Crystal	Case	Method	Result
intermediate in the aqueous oxidation of the Si-H bond of Si(SiH3)F2-H (a cluster model of silicon) by H2O2 with HF	3 further explicit waters, etchant at 1 mol/L, its parts already together, multistep oxidation; at this point: adduct	ωB97M-V/SMD//B3LYP-D4	WBI of the Si–H bond to the leaving group 0.84; IAO partial charge of the central Si 1.32 e; IAO charge on the leaving H -0.21 e; new-bond Si–O Wiberg index 0.48
intermediate in the aqueous oxidation of the Si-H bond of Si-H on the dimer of a nine-atom cage cut from Si(100) and capped with H (a cluster model of silicon) by H2O2 with F⁻	3 further explicit waters, etchant at 1 mol/L, its parts already together, multistep oxidation; at this point: adduct	ωB97M-V/SMD//B3LYP-D4	WBI of the Si–H bond to the leaving group 0.89; IAO partial charge of the central Si 0.39 e; IAO charge on the leaving H -0.15 e; new-bond Si–O Wiberg index 0.36
first transition state in the aqueous oxidation of the Si-H bond of SiH(SiH3)2-H (a cluster model of silicon) by HO2⁻	6 further explicit waters, etchant at 1 mol/L, multistep oxidation; at this point: Si-O forms	ωB97M-V/SMD//B3LYP-D4	WBI of the Si–H bond to the leaving group 0.94; IAO partial charge of the central Si 0.28 e; IAO charge on the leaving H -0.14 e; Wiberg bond order of the Si–O bond being formed 0.15
the second transition state in the aqueous cleavage of the Si-H bond of SiH2(OH)-H by HF2⁻	3 further explicit waters, etchant at 1 mol/L, associative path; at this point: Si-H breaks and H transfer	ωB97M-V/SMD//B3LYP-D4	WBI of the Si–H bond to the leaving group 0.38; IAO partial charge of the central Si 1.28 e; IAO charge on the leaving H -0.30 e